{"formula": "C4H4N8", "sg": "No. 14", "case": "pressure: 6 GPa", "xc": "r2SCAN+D3(BJ)", "remark": "doubtful", "me* [mₑ]": 1.27}
{"formula": "Bi1 Cs1 In1 K1", "sg": "No. 160", "xc": "BLYP", "me* [mₑ]": 0.49}